intermetallic Co$_5$PtAl$_6$ (space group Cmmm) | r2SCAN + SOC | magnetocrystalline anisotropy constant 0.26 MJ/m³ | magnetocrystalline anisotropy energy 0.046 meV per magnetic atom